DFT results

compound; space group; theory; result
Zn3PtPd2Mg3; P-62m; DFT (r2SCAN); "wavelength of the reflectance dip 420 nm; reflectance at the local minimum of the reflection spectrum 44 %"
Sc8La7CaO24; Pm; hybrid DFT (HSE06); theoretical Eg 0.00 eV
TiHfRbN3; Cmcm; DFT (r2SCAN); "electron occupation of the 4p subshell per rubidium atom 5.9; normalized first moment of the occupied Rb 4p projected density of states about the VBM -10.26 eV; electron occupation of the 5d subshell per hafnium atom 2.1; normalized first moment of the occupied Hf 5d projected density of states about the VBM -2.87 eV; electron occupation of the 3d subshell per titanium atom 2.3; normalized first moment of the occupied Ti 3d projected density of states about the VBM -2.55 eV"
Sn2AuAgBa; I-4m2; DFT (r2SCAN); "avg. Bader vol. (Ba) 27.9 Å³; avg. Bader vol. (Ag) 23.5 Å³; avg. Bader vol. (Au) 28.0 Å³; avg. Bader vol. (Sn) 27.4 Å³"
La12ZnSi5; Immm; DFT (r2SCAN); "distance between nearest silicon atoms 2.37 Å; shortest La–Si bond length 3.07 Å; shortest La–Zn bond length 3.38 Å"
Ag6TeSe2; C2/c; hybrid DFT (HSE06); theoretical Eg 0.00 eV
InZr2Sc; P4/mmm; DFT (r2SCAN); DOS at the Fermi level 0.89 per eV per atom
Mn2Na3O6; C2; r2SCAN+U; theoretical Eg 0.00 eV
KAlB14; Imma; r2SCAN + SOC; "valence-band spin splitting Δv 0.00 meV; spin-splitting coefficient αVB 0.00 eV Å; conduction-band spin splitting Δc 0.00 meV; conduction band spin splitting parameter αc 0.00 eV Å"
lanthanum metal; R-3m; DFT (r2SCAN); "elastic constant C11 44.4 GPa; elastic constant C12 17.5 GPa; elastic constant C13 9.9 GPa; elastic constant C33 51.6 GPa; elastic constant C44 12.7 GPa; elastic constant C14 2.6 GPa"
huntite-type terbium gallium borate; -; DFT (r2SCAN); "avg. Bader vol. (Tb) 14.0 Å³; avg. Bader vol. (Ga) 6.9 Å³; avg. Bader vol. (B) 1.4 Å³; avg. Bader vol. (O) 12.6 Å³"
PtBa2; P42/mnm; DFT (r2SCAN); "Ba-site Vzz 5.28 ×10²¹ V/m²; EFG asymmetry (Ba) 0.72; modulus of the barium nuclear quadrupole coupling e²Qq/h 30.2 MHz; highest zero-field quadrupole resonance frequency of the Ba nuclei 16.3 MHz"
CaFe2O4-type Rh2NaO4; -; DFT (r2SCAN); "electron occupation of the 4d subshell per rhodium atom 7.2; EF-referenced center of mass of the occupied Rh 4d partial DOS -3.08 eV; electron occupation of the 2p subshell per oxygen atom 4.9; EF-referenced center of mass of the occupied O 2p partial DOS -4.55 eV"
Cu3LaS3; R-3; DFT (r2SCAN); "mean net atomic charge of La from Bader analysis 1.77 e; mean net atomic charge of Cu from Bader analysis 0.49 e; mean net atomic charge of S from Bader analysis -1.08 e"
BaRhIn; Pnma; DFT (r2SCAN); "intensity reflection coefficient at 450 nm 54 %; intensity reflection coefficient at 550 nm 55 %; intensity reflection coefficient at 633 nm 58 %; intensity reflection coefficient at 650 nm 59 %"
Sn4Zn3PdSr2; P-4m2; DFT (r2SCAN); DOS at the Fermi level 0.35 per eV per atom
CuRhTi2; I4/mmm; DFT (r2SCAN); "spectral width of the hyperbolic regime 0.00 eV; average interband contribution to Im(ε) in the 800–2500 nm range 46"
Pd5Ti; Cmmm; DFT (r2SCAN); B0 188 GPa
PuLiNaO3; P21/m; DFT (r2SCAN); E_form -2.61 eV atom⁻¹
PuNi2K2S4; C2/m; DFT (r2SCAN); "shortest Ni–S bond length 2.28 Å; shortest Pu–S bond length 2.73 Å; shortest K–S bond length 3.22 Å"
ThCe2O6; Immm; DFT (r2SCAN); "Ce-site Vzz -1.00 ×10²¹ V/m²; EFG asymmetry (Ce) 0.08; Th-site Vzz 3.28 ×10²¹ V/m²; EFG asymmetry (Th) 0.63; modulus of the thorium nuclear quadrupole coupling e²Qq/h 247 MHz; highest zero-field quadrupole resonance frequency of the Th nuclei 69.5 MHz"
ZnCu3Zr8; P4/mmm; DFT (r2SCAN); DOS at the Fermi level 0.67 per eV per atom
AlPdSc2; Fm-3m; DFT (r2SCAN); "Im ε_inter at ħω = 3 eV 9.3; Im ε_inter at ħω = 5 eV 12"
Cs2TcF6; P-3m1; DFT (r2SCAN); "electron occupation of the 5p subshell per cesium atom 6.0; normalized first moment of the occupied Cs 5p projected density of states about the VBM -6.54 eV; electron occupation of the 4d subshell per technetium atom 4.5; normalized first moment of the occupied Tc 4d projected density of states about the VBM -3.14 eV; electron occupation of the 2p subshell per fluorine atom 5.6; normalized first moment of the occupied F 2p projected density of states about the VBM -3.85 eV"